According to HSE06 hybrid DFT, Li3BrF6 (Cm) has a net moment of 0.00 μB/atom.